monoclinic hafnium(IV) oxide (No. 14), H interstitial next to a H interstitial, net spin 0 μB at charge 0 and 1 μB at charge -1 | DD-r2SCAN (remark: one charge is never the lowest (negative U); one vibration describes it poorly; from an extrapolated curve; such barriers missed their lab check, and real ones can be far lower) | Marcus capture barrier (electron capture at charge 0): 0.12 eV
beta-Si3N4 (P63/m), Ag on Si's site, net spin 1 μB at charge -2 and 0 μB at charge -3 | DD-r2SCAN (remark: such barriers missed their lab check, and real ones can be far lower) | Marcus capture barrier (electron capture at charge -2): 2.39 eV
wurtzite gallium mononitride (No. 186), Rh interstitial, net spin 0 μB at charge +3 and 1 μB at charge +2 | HSE (remark: such barriers missed their lab check, and real ones can be far lower) | Marcus capture barrier (electron capture at charge +3): 0.61 eV | classical capture barrier from the configuration-coordinate curves (hole capture at charge +2): 0.01 eV | Marcus capture barrier (hole capture at charge +2): 0.01 eV
c-elemental silicon, Ti on a lattice site, net spin 0 μB at charge 0 and 1 μB at charge -1 | DD-r2SCAN (remark: such barriers missed their lab check, and real ones can be far lower) | Marcus capture barrier (electron capture at charge 0): 0.18 eV
c-diindium trioxide, Be incorporated on the In sublattice, on the In site with 6 O neighbours at a mean 2.19 Å, net spin 1 μB at charge 0 and 0 μB at charge -1 | DD-r2SCAN (remark: the same atoms are lower as another defect; the host also self-traps holes; such barriers missed their lab check, and real ones can be far lower) | Marcus capture barrier (hole capture at charge -1): 0.07 eV
4H-carborundum, F incorporated on the C sublattice, on the quasi-cubic site of C, net spin 1 μB at charge +2 and 0 μB at charge +1 | DD-r2SCAN (remark: one charge is never the lowest (negative U); such barriers missed their lab check, and real ones can be far lower) | Marcus capture barrier (hole capture at charge +1): 0.02 eV
cubic diamond (carbon), F on a lattice site, net spin 2 μB at charge -1 and 1 μB at charge -2 | DD-r2SCAN (remark: such barriers missed their lab check, and real ones can be far lower) | Marcus capture barrier (electron capture at charge -1): 0.04 eV
m-zirconium(IV) oxide, Hg incorporated on the Zr sublattice, net spin 1 μB at charge -1 and 0 μB at charge -2 | r²SCAN (remark: one charge is never the lowest (negative U); the host also self-traps holes; such barriers missed their lab check, and real ones can be far lower) | Marcus capture barrier (hole capture at charge -2): 0.01 eV